crystal, space group, case, method, remark, result
Li2HfO3, C2/c, (131) surface, DFT-r2SCAN, -, ionisation energy 5.79 eV
orthorhombic GdFeSc30Te16Se32, Fmm2, -, DFT-HSE06, -, calculated energy band gap 1.25 eV
orthorhombic Pb5Ti4O13, Pmmn, -, r2SCAN+rVV10, -, density 8.08 g/cm^3; formation energy ΔE_cp relative to the most competing phases 4 meV atom⁻¹; E_coh 5.76 eV per atom
Li2CaMg4Al2N6, P-1, (001) surface, DFT-r2SCAN, -, E_surf 1.17 J/m²
Ir2CuP2Cl, I4/mmm, -, DFT-r2SCAN, -, magnetization M 0.00 Bohr magnetons per atom
rhombohedral YBi3O6, R3c, -, DFT-HSE06, -, calculated energy band gap 3.63 eV
monoclinic Sr8Bi3SbTe2, C2, -, r2SCAN+rVV10, -, density 5.62 g/cm^3; formation energy ΔE_cp relative to the most competing phases -8 meV atom⁻¹; E_coh 3.65 eV per atom
Cd5(SH)S4Cl, Pmn21, -, HSE06+D3, -, formation energy -0.73 eV per atom
trigonal Ta2Au2C, P-3m1, -, DFT-r2SCAN, -, formation energy -0.40 eV per atom
Nb2CSe2, R-3m, -, DFT-r2SCAN, -, calculated energy band gap 0.00 eV
monoclinic SrH2S4, P2_1/c, -, rev-vdW-DF2, -, cell volume per atom 19.4 Å3/atom
triclinic Na4MoO5, P-1, -, DFT-r2SCAN, -, formation energy -2.06 eV per atom
DyCoSi, Pnma, -, DFT-r2SCAN, -, rigidity modulus 62 GPa; elastic modulus 154 GPa
tetragonal LiReO4, I4_1cd, -, DFT-r2SCAN, -, magnetization M 0.00 Bohr magnetons per atom
monoclinic Lu2HgSe2S2, C2/m, -, r2SCAN+rVV10, -, magnetization M 0.00 Bohr magnetons per atom
monoclinic V3Ni10Ga, C2/m, (001) surface plane, RPBE, "on (001), C next to Ni, O to Ga and Ni", DFT-RPBE CO2 dissociation barrier starting from the gas-phase molecule 1.21 eV; E_TS for CO2 dissociation in RPBE 1.21 eV; RPBE energy of CO2 fragments coadsorbed on neighboring sites 0.51 eV